Calculated properties

C40 vanadium disilicide (P6₂22), +1% biaxial strain in the (11-20) plane, other dimensions held | PBEsol | density of states within about 0.2 eV of the Fermi level: 0.602 states/eV per atom | energy relative to the unstrained cell: 3.896 meV/atom | mean in-plane stress, positive in tension: 4.834 GPa
WCo7 (Fm-3m) | HSE06 | density of states within about 0.2 eV of the Fermi level: 0.445 states/eV per atom | spin polarisation near the Fermi level: 48.70 % | largest spin moment on one atom: 1.906 μB